Computed values

Calculations on YInS3 (P21/m) with Boltzmann equation in r²SCAN+rVV10 yield a mean width of the phonons, as a share of their frequency, at 300 K by the Boltzmann equation in r2SCAN of 4.66 %. Calculations on Y$_3$AuO(001) surface (Pnma) with r²SCAN+rVV10 yield a surface energy of 1.50 J/m². Calculations on InAlSb$_2$ (P$\bar{4}$m2) (temperature: 600, carriers: electrons, doping: 19) with phonons at Γ and the response to a field (r²SCAN+rVV10) yield a static permittivity, as AMSET was given it of 13.7 and a polar phonon's effective energy of 25 meV. With r2SCAN meta-GGA, we obtain for LaEr$_2$Si$_4$(112) surface (Immm) a surface energy of 1.06 J/m².